r2SCAN meta-GGA predicts that SnGe6C (space group No. 156) (+3% uniaxial strain along [0001], other dimensions held) has a density of states N(E) averaged over approximately EF ± 0.2 eV of 0.049 states/eV per atom, an E_strained − E_unstrained of 10.29 meV/atom and a uniaxial normal stress (compression negative) of 5.180 GPa.

DFT (PBE) gives the Ru-Rh-Co-Al compound RuRh2CoAl4 (space group No. 99) (-2.25% biaxial strain in the (001) plane) a density of states N(E) averaged over approximately EF ± 0.2 eV of 0.292 states/eV per atom, an E_strained − E_unstrained of 14.91 meV/atom and a ⟨σ∥⟩ (tension positive) of -8.530 GPa.

DFT (PBEsol) predicts that the hafnium zirconium vanadium nitride HfZr2V2N5 (space group No. 166) (+4.5% biaxial strain in the (11-20) plane) has a density of states N(E) averaged over approximately EF ± 0.2 eV of 0.550 states/eV per atom, an E_strained − E_unstrained of 63.63 meV/atom and a ⟨σ∥⟩ (tension positive) of 20.90 GPa.

DFT (PBE) predicts that the tantalum niobium carbide TaNb2C3 (space group No. 71) has a density of states N(E) averaged over approximately EF ± 0.2 eV of 0.338 states/eV per atom.